gallium and phosphorus co-doped HfO2, antipolar orthorhombic phase (Pbca), at 9.38% and 9.38% of cation sites, respectively (no applied stress, one SQS realization with cell contents Hf26Ga3P3O64) was studied in PBEsol (remark: not checked against measurements), where its energy difference from the monoclinic phase, E − E_monoclinic equals 164.6 meV per formula unit.